Calculated properties

With r2SCAN+rVV10, we obtain for N adsorbed on clean Ru(0001), coverage 1.3 nm⁻² (in-plane supercell area: 0.76 nm2) (remark: from a provisional projection) a ⟨ICOHP⟩ of intact Ru–Ru back bonds, before modification, surface Ru sites taking up 1 added N of -1.57 eV and an average back-bond ICOHP to Ru after surface modification (unbroken bonds, surface Ru with 1 added N) of -1.34 eV.